reaction Cr(CO)<sub>5</sub>(OH<sub>2</sub>)(g) → Cr(CO)<sub>5</sub>(g) + H<sub>2</sub>O(g)
functional: PBE0-D3(BJ)//ωB97X-D3(BJ)
remark: not checked against measurements
D_0: 0.73 eV

amorphous Ga-Zn oxide (Ga:Zn = 5:1), O atom (bonded to 3 Ga; 2.78 Å from the defect) at an O vacancy with one H 2.2 Å away (charge -1; as H on metal; the missing O was bonded to 2 Ga and 1 Zn; the metals nearest to the vacant site are Ga at 1.6 Å, Ga at 1.7 Å, Zn at 2.4 Å, Ga at 3.0 Å and Ga at 3.1 Å)
functional: LAK on r2SCAN geometries
remark: such values missed their lab check; a learned potential made the glass; metals trap two of the electrons
¹⁷O quadrupole coupling constant (C_Q): 5.65 MHz

Zr(NMe2)4 adsorbed on β-Si3N4(0001) with 6.0 OH and 6.0 NH per nm², coverage 0.67 per nm², intact
functional: ωB97M-V//r2SCAN+rVV10
remark: not checked against measurements; the surface is metastable, as it has a lower form; at best metastable, as a reacted form is lower in r2SCAN+rVV10
adsorbate binding energy E<sub>b</sub> (more negative = stronger binding): -1.08 eV

hydroxylated monoclinic HfO2(-111), with 2.3 terminal OH and 2.3 bridging OH per nm², band of the Mo-Cl stretch of Cl bonded to Mo (mixed with the Hf-O stretch of O bonded to Hf and Mo; one mode per cell) at the reacting site before the step O-H* + O-MoO2Cl* → (O)2MoO2* + HCl (earlier: MoO2Cl2 binds at O-H and loses Cl as HCl), 1.3 nm² cell
functional: r2SCAN+rVV10
remark: other bonds also changed, which the equation doesn't show
average length of the bonds undergoing the stretching vibration: 2.270 Å
Cartesian interatomic force constant along the bond: 13.8 eV/Å²
relative contribution of the named vibration to the band: 63 %

clean InAs(111)B-2×2, reaction PH2C(CH3)3(g) → PHC(CH3)3* + H* (dissociative adsorption) at two atoms of one trimer (bare As and bare As), 1.92 nm² cell
functional: HSE06-D3(BJ)//r2SCAN+rVV10
remark: r2SCAN+rVV10 missed its lab check on barriers; a lower path may exist
E<sub>a</sub> from the adsorbed state: 1.44 eV
apparent barrier referenced to separated reactants: 0.84 eV
reverse reaction barrier: 1.38 eV
overall activation energy, largest rise from any state to a later one: 1.44 eV

monoclinic ZrO<sub>2</sub> [No. 14], (N<sub>O</sub>–Ta<sub>Zr</sub>) defect complex, in its lowest form at each charge
functional: r²SCAN
remark: the pair may not be bound; the supercell may bias an open shell's anisotropy; not checked against measurements
∂E^f/∂ε<sub>biax</sub>, (001) plane, tensile ε > 0, q = +3, E<sub>F</sub> = VBM: 69 meV/%
formation energy strain slope, uniaxial tension ∥ [100], q = +3, E<sub>F</sub> − E<sub>VBM</sub> = 0: 52 meV/%

the gas-phase addition WO2Cl2 + HBr → WO(OH)BrCl2
functional: transition-state theory with Eckart tunneling on PW6B95-D3(BJ)//ωB97X-D3(BJ)
remark: not checked against measurements; part of the path wasn't followed, so the barrier may be higher; may be far slower at low pressure
log₁₀ of the rate coefficient in cm³ molecule⁻¹ s⁻¹ at 100 °C in the high-pressure limit: -18.3
log₁₀ of the rate coefficient in cm³ molecule⁻¹ s⁻¹ at 200 °C in the high-pressure limit: -17.3
log₁₀ of the rate coefficient in cm³ molecule⁻¹ s⁻¹ at 300 °C in the high-pressure limit: -16.6
log₁₀ of the rate coefficient in cm³ molecule⁻¹ s⁻¹ at 400 °C in the high-pressure limit: -16.1

amorphous In-Ga oxide (In:Ga = 1:1), 36 In atoms, defect-free, quenched sample 7
functional: HSE06 on r2SCAN geometries
remark: such values missed their lab check, which had only other elements; a learned potential made the glass
site-averaged absolute value of C_Q for ¹¹⁵In (all In sites): 229 MHz
average magnitude of C_Q(¹¹⁵In) for the 16 In atoms bonded to 5 O: 240 MHz
average magnitude of C_Q(¹¹⁵In) for the 19 In atoms bonded to 6 O: 213 MHz

Mg-substituted polar orthorhombic ZrO<sub>2</sub> with Mg on 6.25% of cation sites and 3.12% of the O sites vacant to compensate it, clamped to the polar phase's (111) plane at +2% biaxial strain, in its own lowest orientation, one quasi-random Zr30Mg2O62 cell
functional: r2SCAN+rVV10
remark: the best-oriented polar phase is strongly distorted
average Bader charge of Mg: 1.76 e
average Bader charge of Zr: 2.69 e
average Bader charge of O: -1.36 e

clean Cu(111) surface, C atom (in a molecule with no bond to the surface; bonded to H, N and C; one of 2 alike) of intact adsorbed pyrrole, coverage 1.14 per nm²
functional: PBEsol ΔSCF on r2SCAN+rVV10 geometries
remark: not checked against measurements; a charge-transfer final state, so the main line may lie higher
core-level C 1s binding-energy shift (relative to C bonded to H, N and C in gaseous pyrrole, after adding the adsorbate-free surface's work function): -0.60 eV

Al3 V1 [No. 139], chemical (antisite) disorder, D022 structure, long-range order parameter 0.75, where 1 is ordered and 0 random, begun with parallel moments
functional: PBEsol
minimum V–V nearest-neighbor distance: 2.44 Å
minimum V–Al nearest-neighbor distance: 2.57 Å
minimum Al–Al nearest-neighbor distance: 2.59 Å

the aqueous cleavage of the Si-O bond of SiH(SiH3)2-OH (a cluster model of silicon) by acid hydrolysis with H3O⁺, 3 further explicit waters, etchant at 1 mol/L, associative path
functional: DLPNO-CCSD(T)/CBS//B3LYP-D4 plus ωB97M-V/SMD solvation
remark: this method missed its lab check; probably too high, as the hydronium must stay beside the bond
ΔG of the reactant complex vs. separated reactants (25 °C): 30.3 kJ/mol
Gibbs free energy of the first transition state (Si-O bond formation and H transfer) relative to the separated reactants at 25 °C: 61.7 kJ/mol
G<sub>rel</sub> of the intermediate (adduct, 25 °C, separated reactants as reference): 49.6 kJ/mol
free-energy change from the separated reactants to the second transition state (Si–O bond scission accompanied by hydrogen transfer) at 25 °C: 62.0 kJ/mol
ΔG of the product complex vs. separated reactants (25 °C): 32.0 kJ/mol